formula; symmetry; system; theory; substitution energy E_sub [eV]
CaNi4Ga8; C2/m; Ge substituting for Ga (site 3 of 4), 1 in 16; MACE-MPA-0 (machine-learned potential); 0.4